Computed values

1. VCu2Au3 (P4/mmm): r2SCAN net magnetization 0.00 μ_B/atom
2. SrMg$_{30}$TiO$_{32}$ (P4/mmm): r2SCAN+U net magnetization 0.03 μ_B/atom
3. SrNi$_{2}$Rh (R3m): r2SCAN net magnetization 0.42 μ_B/atom
4. Y$_{5}$Sb$_{3}$ (Pnma): r2SCAN+rVV10 net magnetization 0.09 μ_B/atom